formula & space group & system & theory & remark & result \\
\hline
Al$_2$FeZr$_6$ & P$\bar{6}$2m, no. 189 & - & PBEsol+DMFT & - & long-time d-shell moment in the paramagnet (maximum over sites) 0.206 μB; largest equal-time local magnetic moment of any d shell 1.763 μB \\
Hf2ZrVS8 & P2/m & - & PBEsol+DMFT & - & long-time d-shell moment in the paramagnet (maximum over sites) 1.068 μB; largest equal-time local magnetic moment of any d shell 1.911 μB \\
CoNi$_{12}$Rh$_3$ & P4/mmm, no. 123 & - & PBEsol+DMFT & - & long-time d-shell moment in the paramagnet (maximum over sites) 1.509 μB; largest equal-time local magnetic moment of any d shell 1.838 μB \\
MnRuScSi$_2$ & I$\bar{4}$m2, no. 119 & neutral Si-on-Sc antisite, cell size N$_{atoms}$ = 25 & PBEsol+DMFT & - & long-time d-shell moment in the paramagnet (maximum over sites) 2.581 μB; largest equal-time local magnetic moment of any d shell 2.961 μB \\
pentavanadium octasulfide & C2/m, no. 12 & substitutional Ga on the S site (site 2 of 3), doped with 12.5% gallium & PBEsol+DMFT & - & long-time d-shell moment in the paramagnet (maximum over sites) 1.951 μB; largest equal-time local magnetic moment of any d shell 2.420 μB \\
GeTiV & I4/mmm, no. 139 & (001) surface, film thickness 20.8 Å & PBEsol+DMFT & - & long-time d-shell moment in the paramagnet (maximum over sites) 0.403 μB; largest equal-time local magnetic moment of any d shell 1.848 μB; quasiparticle mass enhancement 1.308 \\
Ba$_4$MnO$_8$Ta & Cmmm, no. 65 & neutral vacant O site (next to 1 Mn and 1 Ta), cell size N$_{atoms}$ = 28 & PBEsol+DMFT & - & long-time d-shell moment in the paramagnet (maximum over sites) 4.771 μB; largest equal-time local magnetic moment of any d shell 4.794 μB \\
Mg$_2$MnS$_6$Sc$_2$ & C2/m, no. 12 & (110) surface, film thickness 15.7 Å & PBEsol+DMFT & - & long-time d-shell moment in the paramagnet (maximum over sites) 4.761 μB; largest equal-time local magnetic moment of any d shell 4.786 μB \\
MoBiF6 & R-3 & Sb substituting for Bi, 1 in 4 & PBEsol+DMFT & - & long-time d-shell moment in the paramagnet (maximum over sites) 2.879 μB; largest equal-time local magnetic moment of any d shell 2.970 μB \\
GeSi$_5$VW$_2$ & Fmm2, no. 42 & (100) surface, film thickness 6.8 Å & PBEsol+DMFT & - & long-time d-shell moment in the paramagnet (maximum over sites) 1.505 μB; largest equal-time local magnetic moment of any d shell 2.332 μB \\
LaNiBi & F-43m & (110) surface, 4.7 Å film & PBEsol+DMFT & - & long-time d-shell moment in the paramagnet (maximum over sites) 0.005 μB; largest equal-time local magnetic moment of any d shell 0.959 μB \\
Ni$_5$SSeSi & Cmcm, no. 63 & - & PBEsol+DMFT & - & long-time d-shell moment in the paramagnet (maximum over sites) 0.084 μB; largest equal-time local magnetic moment of any d shell 1.025 μB; quasiparticle mass enhancement 1.323 \\
Mo$_6$Nb & R$\bar{3}$m, no. 166 & (0001) surface, film thickness 12.7 Å & PBEsol+DMFT & - & long-time d-shell moment in the paramagnet (maximum over sites) 0.205 μB; largest equal-time local magnetic moment of any d shell 1.833 μB; quasiparticle mass enhancement 1.129 \\
Fe6Al2B & P-62m & - & PBEsol+DMFT & - & long-time d-shell moment in the paramagnet (maximum over sites) 1.560 μB; largest equal-time local magnetic moment of any d shell 2.175 μB \\
Fe$_6$Ge$_4$Mg & R$\bar{3}$m, no. 166 & (0001) surface, film thickness 6.5 Å & PBEsol+DMFT & - & long-time d-shell moment in the paramagnet (maximum over sites) 1.885 μB; largest equal-time local magnetic moment of any d shell 2.403 μB; quasiparticle mass enhancement 4.787 \\
CFe$_7$InN & F$\bar{4}$3m, no. 216 & - & PBEsol+DMFT & - & long-time d-shell moment in the paramagnet (maximum over sites) 2.857 μB; largest equal-time local magnetic moment of any d shell 2.988 μB \\
full-Heusler AlCo$_2$Mn & - & - & PBEsol+DMFT & - & long-time d-shell moment in the paramagnet (maximum over sites) 3.189 μB; largest equal-time local magnetic moment of any d shell 3.422 μB \\
palladium(II) selenite & P2$_1$/m, no. 11 & - & PBEsol+DMFT & - & long-time d-shell moment in the paramagnet (maximum over sites) 0.028 μB; largest equal-time local magnetic moment of any d shell 0.789 μB \\
Ir$_3$MoZr$_4$ & I4/mmm, no. 139 & - & PBEsol+DMFT & - & long-time d-shell moment in the paramagnet (maximum over sites) 0.052 μB; largest equal-time local magnetic moment of any d shell 1.659 μB \\
α-PbO2 & Pbcn & Fe substituting for Pb, 25% Fe & PBEsol+DMFT & - & long-time d-shell moment in the paramagnet (maximum over sites) 2.158 μB; largest equal-time local magnetic moment of any d shell 2.507 μB \\
FeMoTa$_2$ & Fm$\bar{3}$m, no. 225 & (110) surface, film thickness 4.4 Å & PBEsol+DMFT & - & long-time d-shell moment in the paramagnet (maximum over sites) 0.391 μB; largest equal-time local magnetic moment of any d shell 1.835 μB; quasiparticle mass enhancement 1.236 \\
Ti2InN & P63/mmc & As substituting for In, 12.5% As & PBEsol+DMFT & - & long-time d-shell moment in the paramagnet (maximum over sites) 0.132 μB; largest equal-time local magnetic moment of any d shell 1.569 μB \\
FeRuSi & Cmcm, no. 63 & (100) surface, film thickness 7.6 Å & PBEsol+DMFT & - & long-time d-shell moment in the paramagnet (maximum over sites) 2.059 μB; largest equal-time local magnetic moment of any d shell 2.467 μB \\
Co$_5$Rh$_4$ & I4/mmm, no. 139 & (110) surface, film thickness 10.8 Å & PBEsol+DMFT & - & long-time d-shell moment in the paramagnet (maximum over sites) 1.310 μB; largest equal-time local magnetic moment of any d shell 1.815 μB; quasiparticle mass enhancement 2.306 \\
iron(III) phosphate & C222$_1$, no. 20 & substitutional Al on the Fe site, 1 of 4 replaced & PBEsol+DMFT & not the ground state & long-time d-shell moment in the paramagnet (maximum over sites) 4.705 μB; largest equal-time local magnetic moment of any d shell 4.732 μB \\
AgP$_2$S$_6$V & P2/c, no. 13 & sheet, thickness of 2 layers & PBEsol+DMFT & not the ground state & long-time d-shell moment in the paramagnet (maximum over sites) 2.017 μB; largest equal-time local magnetic moment of any d shell 2.470 μB \\
CoPt2 & I4/mmm & - & PBEsol+DMFT & - & long-time d-shell moment in the paramagnet (maximum over sites) 1.432 μB; largest equal-time local magnetic moment of any d shell 1.849 μB; quasiparticle mass enhancement 2.700 \\
WFeIr6 & P4/mmm & - & PBEsol+DMFT & - & long-time d-shell moment in the paramagnet (maximum over sites) 2.365 μB; largest equal-time local magnetic moment of any d shell 2.670 μB \\
HfFe5 & F-43m & - & PBEsol+DMFT & - & long-time d-shell moment in the paramagnet (maximum over sites) 2.330 μB; largest equal-time local magnetic moment of any d shell 2.653 μB \\
CuAl2O4 & Fd-3m & neutral Cu vacancy, 28-atom cell & PBEsol+DMFT & - & long-time d-shell moment in the paramagnet (maximum over sites) 0.930 μB; largest equal-time local magnetic moment of any d shell 0.967 μB \\
Co4PdNi & Amm2 & - & PBEsol+DMFT & - & long-time d-shell moment in the paramagnet (maximum over sites) 1.018 μB; largest equal-time local magnetic moment of any d shell 1.698 μB; quasiparticle mass enhancement 2.412 \\
L21 Co$_2$FeSi & - & substitutional Ge on the Co site, 1 of 16 replaced & PBEsol+DMFT & - & long-time d-shell moment in the paramagnet (maximum over sites) 2.489 μB; largest equal-time local magnetic moment of any d shell 2.699 μB \\